amorphous indium gallium oxide with an atomic In:Ga ratio of 1:1, In atom (bonded to 5 O; 3.58 Å from the defect) at interstitial H (charge -1; as a hydroxyl; nearest metals Ga at 2.4 Å, In at 2.6 Å, In at 2.7 Å, Ga at 2.8 Å and Ga at 2.9 Å) by r²SCAN (remark: not checked against measurements; a learned potential made the glass; the structure isn't a minimum in HSE06; metals trap two of the electrons, and in HSE06 such forms are almost never as stable as charge +1; includes a lasting rearrangement of the glass; without the cell's charged background, about 0.2 eV higher per unit of positive charge; with the core hole its sign may differ) → initial-state indium 1s core-electron binding energy minus its mean value in the film without defects -0.37 eV, change in the atom's initial-state In 1s binding energy on introducing the defect -0.16 eV
clean AlN(10-10) surface after uptake of 2.2 Cl atoms/nm², surface area of 0.93 nm² per cell by r2SCAN+rVV10 (remark: from a provisional projection) → mean Cl-Al ICOHP (added Cl bonded to 1 Al and 1 N) -2.31 eV, mean Cl-Al bond order ICOBI (added Cl bonded to 1 Al and 1 N) 0.29, mean Cl-N ICOHP (added Cl bonded to 1 Al and 1 N) -6.55 eV, mean Cl-N bond order ICOBI (added Cl bonded to 1 Al and 1 N) 0.95
an O vacancy with added H near the interface of amorphous Al2O3 on amorphous InGaZnO4, 6.6 Å into the amorphous InGaZnO4 from interface 2 by TASK (remark: one site in one model; shallow levels aren't counted; the passivant doesn't stay bonded at the defect; includes a wider rearrangement of the stack) → equilibrium charge state for EF = E_VBM of a-InGaZnO4 3 e, q at EF = E_CBM of amorphous InGaZnO4 1 e
reaction SiH2Cl2* → SiH2Cl* + Cl* on Co/Si-terminated CoSi(100) precovered with 8.5 Cl per nm², in-plane cell area 1.17 nm² by harmonic transition-state theory on optB88-vdW//rev-vdW-DF2 (remark: the same calculation in rev-vdW-DF2 missed its lab check on clean surfaces' barriers; the layer rearranges into a higher form than its reference, and a lower one may exist) → log10 γ (reaction probability per gas-phase collision with the surface, no blocking by the layer, 300 °C) -31.0
S-adsorbed Cu(111) (θ = 6.1 S/nm², initially adsorbate-free surface), reaction 1/2 S2(g) → S(surface), surface area of 0.66 nm² per cell by RPBE//r2SCAN+rVV10 (remark: r2SCAN+rVV10 missed its lab check) → average reaction energy from zero to this coverage -1.38 eV, mean reaction energy between 4.6 nm⁻² and this coverage -1.08 eV
third transition state in the aqueous cleavage of the Si-O bond of Si(OSi(OH)3)F2-OSi(OH)3 (a cluster model of SiO2) by water, 3 further explicit waters, in pure water, associative path; at this point: Si-O breaks and H transfer by B3LYP-D4/C-PCM → Si–O_LG distance (LG: leaving group) 1.941 angstrom, imaginary frequency (absolute value) 540 1/cm
aqueous cleavage of the Si-O bond of Si(OPO(OH)2)(OSiH3)2-OSiH3 (a cluster model of SiO2) by OH⁻, plus 3 explicit H2O, etchant conc. 1 M, proceeding associatively by LC-ωPBE-D3(BJ)/SMD//B3LYP-D4 (remark: this method missed its lab check; the change with temperature is unreliable) → log10 of the Eyring rate constant per bond (s⁻¹) at 80 °C and 1 M etchant 6.4
polar o-ZrO2 with 6.25% of the cations replaced by Ge, σ = 0, Zr30Ge2O64 SQS (one configuration), homogeneous P reversal through Pbcm, O anions traversing the metal planes by r²SCAN (remark: the same calculation in r2SCAN+rVV10 missed its lab check; real films switch at far lower fields) → intrinsic coercive field from max. dE/dP along the path, forward switching 17.3 MV/cm, intrinsic coercive field for backward switching, from the steepest slope of the energy path 17.3 MV/cm